Computed values

Q: What does r²SCAN+rVV10 give for one Br atom on free-standing monolayer h-BN with a vacancy cluster of one B and its three nearest neighbours (as landed)?
A: The highest harmonic vibrational frequency of the guest (sheet fixed) is 179 cm⁻¹.